formula; system; functional; remark; relative energy (polar phase set to zero) [meV per 4-atom cell]
SnS-type GeSe monolayer; at +1% biaxial strain, in a form with no polar shift, on the polar form's lattice; r²SCAN+rVV10; not checked against measurements; 604.09
SnS-type SnSe monolayer; at -4% biaxial strain, in a form with the cell's two metals shifted opposite ways, on the polar form's lattice; r²SCAN; not checked against measurements; 47.66